| Crystal | Symmetry | System | Functional | Lowest ω_opt(Γ) (< 0 if imaginary) [cm-1] |
|---|---|---|---|---|
| PtPd3Co4 | I4/mmm | - | PET-OMat-S (machine-learned potential) | 94.40 |
| ThFe2Si2 | I4/mmm | -3.6% axial strain in the [100] direction | r2SCAN meta-GGA | 132.2 |
| ordered Sn0.2Si0.8C | R3m | - | PET-OMat-S (machine-learned potential) | 106.6 |
| Zr2WAl2 | P4/mbm | - | PET-MAD-S 1.6 (machine-learned potential) | 70.42 |
| Ag2CdGeSSe3 | Cm | - | PET-OMAD-S+D3(BJ) (machine-learned potential) | 23.37 |
| Cu8Al | I4/mmm | - | MACE-MPA-0 (machine-learned potential) | 130.4 |
| Cs3Na6SbAs2O12 | I222 | - | SevenNet-0 (machine-learned potential) | 50.98 |
| ordered Ge0.875Si0.125 | P-4m2 | +2% axial strain in the [100] direction | GFN1-xTB (tight binding) | 55.83 |
| Fe4Co5 | I4/mmm | - | DFT (PBEsol) | 102.0 |
| PtAuIn3 | P2/m | - | MACE-MPA-0 (machine-learned potential) | 40.57 |
| RbNaMnH6 | F-43m | - | WC | -258.7 |
| La4TiPS2 | P2/m | - | PET-OMat-S (machine-learned potential) | 48.85 |
| PtSbSe | Pmn21 | - | PET-OMAD-S (machine-learned potential) | 61.15 |
| In2CoSn | P6_3/mmc | - | SevenNet-l3i5 (machine-learned potential) | 26.20 |
| Sc6CoNi | Pmmm | - | PET-OMat-S (machine-learned potential) | 89.51 |
| Mg2Pt5P2 | P4/mmm | - | DFT (PBEsol) | 61.50 |